r2SCAN predicts that CoNiSi2Bi2 (space group R3m) (remark: doubtful: it includes the strain energy of another functional's geometry) has a heat of formation of 0.3 eV atom⁻¹.
revPBE predicts that MoMnP2 (space group P-3m1) (constrained to the CrMnP2 lattice) has an electronic density of states near the Fermi level (within about 0.2 eV) of 0.432 states/eV per atom, a mean magnitude of the group velocity on the Fermi surface of 4.098 10⁵ m/s, a DOS spin polarization near E_F of -7.52 % and a largest on-site spin moment of 1.368 Bohr magnetons.